RuCu3Al6 (space group P3m1), Cu_i^0 center, 40-atom cell by OFR2 → electronic DOS in a window of about ±0.4 eV centered on the Fermi energy 0.205 states/eV per atom
VMoS2Se2 (space group Cm) by rev-vdW-DF2 → electronic DOS in a window of about ±0.4 eV centered on the Fermi energy 0.314 states/eV per atom, spin polarization near the Fermi level -19.36 %, maximum spin magnetic moment on a single atom 0.735 μ_B
ZrSbSe (space group C2/m), Mo substituting for Sb, 1 in 10 by GGA-PBEsol → electronic DOS in a window of about ±0.4 eV centered on the Fermi energy 0.327 states/eV per atom
Sc5Ge3 (space group P63/mcm), Au substituting for Sc (8-fold site), 1 in 20 by HISS → electronic DOS in a window of about ±0.4 eV centered on the Fermi energy 0.357 states/eV per atom
Zr3W3Al2C4 (space group P-3m1), Al_C^0 center (site 1 of 2), 48-atom cell by GGA-PBEsol → electronic DOS in a window of about ±0.4 eV centered on the Fermi energy 0.372 states/eV per atom
Sc3Co2Ga (space group P4/mmm), V_Sc^0 center (13-fold site), 24-atom cell by r²SCAN → electronic DOS in a window of about ±0.4 eV centered on the Fermi energy 0.503 states/eV per atom, spin polarization near the Fermi level 10.17 %, maximum spin magnetic moment on a single atom 1.294 μ_B
La6In2C (space group Fm-3m) by HSEsol → electronic DOS in a window of about ±0.4 eV centered on the Fermi energy 0.768 states/eV per atom
Pt5NiGeSi2 (space group Cm), V_Pt^0 center (11-fold site), 27-atom cell by r²SCAN → electronic DOS in a window of about ±0.4 eV centered on the Fermi energy 0.249 states/eV per atom
TiAu12Ag3 (space group P4/mmm), V_Ag^0 center (site 1 of 2), 32-atom cell by GGA-PBEsol → electronic DOS in a window of about ±0.4 eV centered on the Fermi energy 0.529 states/eV per atom, spin polarization near the Fermi level 14.44 %, total magnetic moment per cell 1.807 μ_B, maximum spin magnetic moment on a single atom 0.625 μ_B
Zr4Ti7VMo4 (space group C2/m), far pair by HISS (remark: doubtful: the cells may differ in a second way, such as a distortion that only some of them made, so their differences needn't come from the stated change) → electronic DOS in a window of about ±0.4 eV centered on the Fermi energy 0.966 states/eV per atom
YZr4O9 (space group P1), neutral O vacancy (site 9 of 9), 28-atom cell by r2SCAN+D3(BJ)-ATM → electronic DOS in a window of about ±0.4 eV centered on the Fermi energy 0.112 states/eV per atom
CdPd17Te12 (space group Amm2) by HSE12s → electronic DOS in a window of about ±0.4 eV centered on the Fermi energy 0.400 states/eV per atom
Ba3AlSn2O9 (space group P-3m1), H_i^0 center, 30-atom cell by r²SCAN → electronic DOS in a window of about ±0.4 eV centered on the Fermi energy 0.422 states/eV per atom
CuInGe2O6 (space group R3), Pb_Cu center, 1 in 4 by v2-sregTM → electronic DOS in a window of about ±0.4 eV centered on the Fermi energy 0.095 states/eV per atom
GaAl3PSb3 (space group R3m), neutral P-on-Al antisite (site 2 of 3), 32-atom cell by N12 → electronic DOS in a window of about ±0.4 eV centered on the Fermi energy 0.113 states/eV per atom
Rh2Cd5 (space group Pbam) by GGA-PBEsol → electronic DOS in a window of about ±0.4 eV centered on the Fermi energy 0.400 states/eV per atom